ZrSn3S5Te3 (space group P3m1), As substituting for S (site 1 of 5), 1 in 15
functional: HSE06+D3(BJ)
average DOS within approximately ±0.4 eV of the Fermi level: 0.164 states/eV per atom

PtNi3O6 (space group R3), palladium substituting for nickel (site 3 of 3), 1 in 12
functional: r²SCAN
total magnetization of the cell: 0.000 Bohr magnetons
maximum spin magnetic moment on a single atom: 1.662 Bohr magnetons

In5GaN4As2 (space group P1)
functional: r²SCAN
unit-cell parameter a: 3.706 angstrom
b: 6.126 angstrom
cell parameter along the c axis: 9.947 angstrom

BaMnCO3F2 (space group P63/m), neutral manganese vacancy defect, 48-atom cell, from the pure elements
functional: r²SCAN
defect formation enthalpy ΔHf: 3.4 eV

ordered Sn0.5Ge0.5 (space group Cm), neutral interstitial hydrogen, 36-atom cell, Ge-rich
functional: r²SCAN
defect formation enthalpy ΔHf: 1.3 eV

Zr4AsN2S (space group P-6m2), (11-20) surface, 5.1 Å film
functional: r²SCAN
average DOS within approximately ±0.2 eV of the Fermi level: 0.319 states/eV per atom

Fe5Ga (space group C2/m)
functional: GGA-PBEsol
average volume per atom: 11 A^3/atom

Ga2TeSe (space group C2/m), sheet, 3 layers
functional: r²SCAN+D3(BJ)
hole eff. mass (directional harmonic avg.): 2.391 m_0

chalcopyrite CdGeP2 (space group I-42d), iron substituting for cadmium, 1 in 8
functional: TM
total magnetization of the cell: 4.001 Bohr magnetons
maximum spin magnetic moment on a single atom: 3.189 Bohr magnetons

AuAl(1 0 0) slab (space group P4/nmm), 10.6 Å film
functional: HSE
average DOS within approximately ±0.2 eV of the Fermi level: 0.272 states/eV per atom

Pt4Ag5 (space group I4/mmm), (110) surface, 12.0 Å film
functional: TM
electron work function: 5.3 eV

HfTi5N6 (space group P4/mmm), carbon substituting for nitrogen (site 3 of 4), 1 in 24
functional: HSE
remark: doubtful: it includes the strain energy of another functional's geometry
ΔE_sub: 1.3 eV

chalcopyrite ZnSnP2 (space group I-42d), chromium substituting for tin, 1 in 8
functional: r²SCAN
unit-cell parameter a: 5.627 angstrom
cell parameter along the c axis: 11.21 angstrom
average distance from the impurity site to the 4 nearest atoms: 2.324 angstrom
volumetric strain based on volume per atom: -1.870 %

CsAgPbF6 (space group P312), neutral interstitial lithium, 27-atom cell
functional: GGA-PBEsol
remark: doubtful
computed largest spacing between adjacent energy levels near the Fermi level: 1.524 eV

Ca5MgS6 (space group C2/m)
functional: r²SCAN
average volume per atom: 22 A^3/atom

LaCoSb2(1 0 0) slab (space group P4/nmm), 4.3 Å film
functional: GGA-PBEsol
CBM depth below vacuum: 4.0 eV